First-principles data

HSE06 on r2SCAN geometries gives an In atom (bonded to 5 O; 3.17 Å from the defect) at an O vacancy holding two H (charge 0; as two H on metals; the missing O was bonded to 1 In, 1 Ga and 1 Zn; nearest metals Zn at 2.1 Å, In at 2.1 Å, Zn at 2.7 Å, Ga at 3.0 Å and Ga at 3.1 Å) in amorphous InGaZnO₄ quenched at 3 K/ps (remark: such values missed their lab check, which had only other elements; a learned potential made the glass) an indium-115 quadrupolar coupling C_Q of 297 MHz.